Computed values

Formula, Space group, Case, Method, Result, measured
CsBr3(010) slab, #62, film thickness 13.1 Å, HSE06 hybrid DFT, calculated lowest direct bandgap 3.499 eV, -
CsLiTeCl6(11-20) slab, #149, film thickness 6.6 Å, HSE06 hybrid DFT, calculated lowest direct bandgap 2.694 eV, -
ZrTiNi2Ge2(11-20) slab, #160, film thickness 4.0 Å, HSE06 hybrid DFT, calculated lowest direct bandgap 0.810 eV, -
ZnTe, #166, -, HSE06+D3, calculated lowest direct bandgap 1.613 eV; m_h* (harmonic average over directions) 0.334 m_0, "ZnTe (F-43m): hole mass = 0.6 m_e (300 K); ZnTe (cubic, F-43m): band gap = 2.26 eV (300 K)"
IrPTe, P213, "(001) surface, 9.0 Å film", HSE06 hybrid DFT, calculated lowest direct bandgap 0.809 eV, -
TeAsI, #11, "nanosheet, 2 ML", HSE06+D3, calculated lowest direct bandgap 1.512 eV, -
MgHgS2, Pmc21, "(010) surface, 7.0 Å film", TASK, calculated lowest direct bandgap 2.668 eV, -
Pb4GeTe5(11-20) slab, #166, film thickness 4.5 Å, HSE06 hybrid DFT, calculated lowest direct bandgap 1.510 eV, -